Simulation summary

CaPtIn₅ (#123) was studied in r²SCAN+rVV10, where its DOS near EF (about ±0.4 eV) equals 0.314 states/eV per atom.
Hf_Nb (site 1 of 2) in TiNb₃Mo₄ (#47) (16.7% Hf doping) was studied in LDA (remark: doubtful), where its DOS near EF (about ±0.4 eV) equals 1.034 states/eV per atom.